Simulation summary

r2SCAN predicts that a neutral Fe vacancy in Y3Fe2Ge7 [P2/m] (24-atom cell) has a mean radial shift ⟨Δr⟩ of the defect's first neighbours (negative if inward) of -0.212 angstrom and a largest displacement of a host atom of 0.272 angstrom.